DFT results

Crystal, Symmetry, System, Functional, Volume that one added Ag atom takes up [Å³], Change of the cell's net moment with one Ag atom added [μB]
HgIn2SnS6, I41/amd, Ag(i), r²SCAN, 9.5, 0.00
Zn2SnSe4, I-4, Ag(i), r2SCAN+rVV10, 33.5, 0.00